According to HSEsol, the (11-20) surface plane of Y5N [R-3m] (thickness t = 5.2 Å) has a calculated bandgap of 0.00 eV.

According to rVV10, a two-dimensional (2D) nanosheet of NiCuS4 [C2/c] (2-layer) has a calculated bandgap of 0.00 eV.